Simulation summary

| formula | system | theory | remark | result |
|---|---|---|---|---|
| gaseous SbH2Et⁺ | doublet, cation of: ethyldihydridoantimony | ωB97X-D3(BJ) | - | Hirshfeld charge q(Sb) 0.69 e; Hirshfeld charge on each terminal H atom bonded to the central Sb 0.04 e; total Hirshfeld charge of the C₂H₅ ligand 0.23 e; Hirshfeld Nα − Nβ for the Sb atom 0.74; Hirshfeld ρs per terminal H at the central Sb 0.04; Hirshfeld ρ_spin(C₂H₅) 0.17 |
| gaseous SbF2Br | name: bromodifluoroantimony | ωB97X-D3(BJ) | - | Hirshfeld charge q(Sb) 0.63 e; Hirshfeld charge on each F atom -0.25 e; Hirshfeld charge q(Br) -0.13 e |
| gaseous SbHCl | name: chlorohydridoantimony | ωB97X-D3(BJ) | - | Hirshfeld charge q(Sb) 0.25 e; Hirshfeld charge q(H) -0.06 e; Hirshfeld charge q(Cl) -0.20 e; Hirshfeld Nα − Nβ for the Sb atom 0.90; Hirshfeld Nα − Nβ for the H atom 0.02; Hirshfeld Nα − Nβ for the Cl atom 0.09 |
| gaseous SbH2(iPr)⁺ | doublet, cation of: dihydrido(isopropyl)antimony | ωB97X-D3(BJ) | - | Hirshfeld charge q(Sb) 0.65 e; Hirshfeld charge on each terminal H atom bonded to the central Sb 0.03 e; q_Hirshfeld(iPr) 0.30 e; Hirshfeld Nα − Nβ for the Sb atom 0.72; Hirshfeld ρs per terminal H at the central Sb 0.04; Hirshfeld spin population on the isopropyl ligand 0.21 |
| gaseous SbH2F⁻ | doublet, anion of: fluorodihydridoantimony | ωB97X-D3(BJ) | - | Hirshfeld charge q(Sb) -0.22 e; least positive Hirshfeld partial charge among the hydrogen atoms -0.18 e; most positive Hirshfeld charge on a single H atom -0.11 e; Hirshfeld charge q(F) -0.49 e; Hirshfeld Nα − Nβ for the Sb atom 0.80; minimum H atomic spin population (Hirshfeld) 0.02 |
| gaseous SbH2(tBu)⁻ | doublet, anion of: (tert-butyl)dihydridoantimony | ωB97X-D3(BJ) | the ion is at best metastable | Hirshfeld charge q(Sb) -0.28 e; minimum q_Hirshfeld among terminal H ligands of the central Sb atom -0.17 e; maximum partial charge (Hirshfeld) of any monatomic H ligand on the central Sb -0.11 e; tBu group charge (Hirshfeld) -0.44 e; Hirshfeld Nα − Nβ for the Sb atom 0.52; lowest spin population from Hirshfeld analysis for a terminal hydrogen attached to the antimony centre 0.02 |
| gaseous Sb(OH)3 | name: trihydroxoantimony | ωB97X-D3(BJ) | - | Hirshfeld charge q(Sb) 0.61 e; lowest Hirshfeld charge on a single hydroxo ligand -0.21 e; most positive Hirshfeld fragment charge of a hydroxo (OH) ligand -0.20 e |
| gaseous SbF3 | name: antimony trifluoride | ωB97X-D3(BJ) | - | Hirshfeld charge q(Sb) 0.74 e; Hirshfeld charge on each F atom -0.25 e |
| gaseous SbEt3⁺ | doublet, cation of: triethylantimony | ωB97X-D3(BJ) | - | Hirshfeld charge q(Sb) 0.62 e; Hirshfeld partial charge of each Et group 0.13 e; Hirshfeld Nα − Nβ for the Sb atom 0.69; Hirshfeld spin population on each ethyl ligand 0.11 |
| gaseous SbMe2(NCO) | name: (isocyanato)dimethylantimony | ωB97X-D3(BJ) | - | Hirshfeld charge q(Sb) 0.44 e; net Hirshfeld charge of each methyl (CH3) ligand -0.07 e; Hirshfeld charge on the isocyanato ligand -0.30 e |
| gaseous SbH2Me | name: dihydrido(methyl)antimony | ωB97X-D3(BJ) | - | Hirshfeld charge q(Sb) 0.20 e; Hirshfeld charge on each terminal H atom bonded to the central Sb -0.06 e; Hirshfeld charge of the methyl ligand -0.08 e |
| gaseous SbHBr2 | name: dibromohydridoantimony | ωB97X-D3(BJ) | - | Hirshfeld charge q(Sb) 0.36 e; Hirshfeld charge q(H) -0.04 e; Hirshfeld charge on each Br atom -0.16 e |
| gaseous SbH2(OEt) | name: ethoxodihydridoantimony | ωB97X-D3(BJ) | - | Hirshfeld charge q(Sb) 0.35 e; Hirshfeld charge on each terminal H atom bonded to the central Sb -0.06 e; Hirshfeld group charge q(OEt) -0.22 e |
| gaseous SbO2(OH)⁻ | doublet, anion of: hydroxodioxoantimony | ωB97X-D3(BJ) | - | Hirshfeld charge q(Sb) 0.38 e; minimum q_Hirshfeld among terminal O ligands of the central Sb atom -0.56 e; maximum partial charge (Hirshfeld) of any monatomic O ligand on the central Sb -0.53 e; q_Hirshfeld(OH) -0.29 e; Hirshfeld Nα − Nβ for the Sb atom 0.34; lowest spin population from Hirshfeld analysis for a terminal oxygen attached to the antimony centre 0.27 |
| gaseous SbH(NHMe)2 | name: hydridobis(methylamido)antimony | ωB97X-D3(BJ) | - | Hirshfeld charge q(Sb) 0.36 e; q_Hirshfeld(terminal H on central Sb) -0.06 e; Hirshfeld charge on each methylamido ligand -0.15 e |